formula	symmetry	case	functional	remark	result
ZnO	-	Li–Na complex (LiZn–NaZn), lowest formation energy configuration for each q	HSE06	not checked against measurements	lowest principal value of the elastic dipole (positive if it expands the crystal) (charge -1, Fermi level at the valence band top) 2.2 eV; middle principal value of the elastic dipole (positive if it expands the crystal) (charge -1, Fermi level at the valence band top) 3.4 eV; highest principal value of the elastic dipole (positive if it expands the crystal) (charge -1, Fermi level at the valence band top) 3.8 eV
m-ZrO₂	-	Ge–Ge complex (GeZr–GeZr), lowest formation energy configuration for each q	HSE06	the supercell may bias an open shell's anisotropy; not checked against measurements	lowest principal value of the elastic dipole (positive if it expands the crystal) (charge +1, Fermi level at the valence band top) -24.3 eV; middle principal value of the elastic dipole (positive if it expands the crystal) (charge +1, Fermi level at the valence band top) -11.6 eV; highest principal value of the elastic dipole (positive if it expands the crystal) (charge +1, Fermi level at the valence band top) 5.9 eV
alpha-quartz SiO₂	#154	S–H complex (S(O)–Hᵢ), lowest formation energy configuration for each q	r2SCAN	not checked against measurements	lowest principal value of the elastic dipole (positive if it expands the crystal) (charge -1, Fermi level at the valence band top) 6.3 eV; middle principal value of the elastic dipole (positive if it expands the crystal) (charge -1, Fermi level at the valence band top) 8.3 eV; highest principal value of the elastic dipole (positive if it expands the crystal) (charge -1, Fermi level at the valence band top) 11.2 eV
bixbyite In2O3	Ia-3	Mg on In's site next to N on O's site, in its lowest form at each charge	DD-r2SCAN	the pair may not be bound; the supercell may bias an open shell's anisotropy; not checked against measurements	lowest principal value of the elastic dipole (positive if it expands the crystal) (charge -1, Fermi level at the valence band top) -1.3 eV; middle principal value of the elastic dipole (positive if it expands the crystal) (charge -1, Fermi level at the valence band top) -1.1 eV; highest principal value of the elastic dipole (positive if it expands the crystal) (charge -1, Fermi level at the valence band top) 0.3 eV
corundum (Al₂O₃)	-	Ga–Hf complex (GaAl–HfAl), lowest formation energy configuration for each q	DD-r2SCAN	not checked against measurements	lowest principal value of the elastic dipole (positive if it expands the crystal) (charge +1, Fermi level at the valence band top) 21.4 eV; middle principal value of the elastic dipole (positive if it expands the crystal) (charge +1, Fermi level at the valence band top) 21.4 eV; highest principal value of the elastic dipole (positive if it expands the crystal) (charge +1, Fermi level at the valence band top) 24.3 eV
3C-SiC	-	vanadium interstitial defect, in the lowest-energy configuration along its migration path	HSE06	a rival form or path lies close; not checked against measurements	lowest principal value of the elastic dipole (positive if it expands the crystal) (charge +2, Fermi level at the valence band top) 17.8 eV; middle principal value of the elastic dipole (positive if it expands the crystal) (charge +2, Fermi level at the valence band top) 21.4 eV; highest principal value of the elastic dipole (positive if it expands the crystal) (charge +2, Fermi level at the valence band top) 21.4 eV
Si	-	S–Se complex (SSi–SeSi), lowest formation energy configuration for each q	r2SCAN	-	lowest principal value of the elastic dipole (positive if it expands the crystal) (charge +2, Fermi level at the valence band top) -1.9 eV; middle principal value of the elastic dipole (positive if it expands the crystal) (charge +2, Fermi level at the valence band top) -1.9 eV; highest principal value of the elastic dipole (positive if it expands the crystal) (charge +2, Fermi level at the valence band top) 15.8 eV
HfSiO4	I41/amd	interstitial Sb, in the lowest form on its migration path	r2SCAN	a rival form or path lies close; not checked against measurements	lowest principal value of the elastic dipole (positive if it expands the crystal) (charge -1, Fermi level at the valence band top) 12.8 eV; middle principal value of the elastic dipole (positive if it expands the crystal) (charge -1, Fermi level at the valence band top) 35.4 eV; highest principal value of the elastic dipole (positive if it expands the crystal) (charge -1, Fermi level at the valence band top) 56.6 eV
ferroelectric orthorhombic HfO₂	-	Co interstitial defect (Coᵢ), in the lowest-energy configuration along its migration path	HSE06	the supercell may bias an open shell's anisotropy; not checked against measurements	lowest principal value of the elastic dipole (positive if it expands the crystal) (charge 0) 9.8 eV; middle principal value of the elastic dipole (positive if it expands the crystal) (charge 0) 11.9 eV; highest principal value of the elastic dipole (positive if it expands the crystal) (charge 0) 14.6 eV
ordered Hf₀.₅Zr₀.₅O₂	#7	C–Mg complex (CO–MgHf), alloy with ordered site occupancies, energetically preferred defect structure taken separately for each charge	DD-r2SCAN	not checked against measurements	lowest principal value of the elastic dipole (positive if it expands the crystal) (charge +2, Fermi level at the valence band top) -1.0 eV; middle principal value of the elastic dipole (positive if it expands the crystal) (charge +2, Fermi level at the valence band top) 6.3 eV; highest principal value of the elastic dipole (positive if it expands the crystal) (charge +2, Fermi level at the valence band top) 11.5 eV
monoclinic Ga₂O₃	-	Fe–Zn complex (FeGa–ZnGa), lowest formation energy configuration for each q	DD-r2SCAN	the supercell may bias an open shell's anisotropy; not checked against measurements	lowest principal value of the elastic dipole (positive if it expands the crystal) (charge -1, Fermi level at the valence band top) 5.3 eV; middle principal value of the elastic dipole (positive if it expands the crystal) (charge -1, Fermi level at the valence band top) 5.9 eV; highest principal value of the elastic dipole (positive if it expands the crystal) (charge -1, Fermi level at the valence band top) 6.4 eV
zinc-blende ZnSe	F-43m	Cl on Se's site next to interstitial H, in its lowest form at each charge	HSE06	not checked against measurements	lowest principal value of the elastic dipole (positive if it expands the crystal) (charge 0) -2.3 eV; middle principal value of the elastic dipole (positive if it expands the crystal) (charge 0) 3.5 eV; highest principal value of the elastic dipole (positive if it expands the crystal) (charge 0) 4.9 eV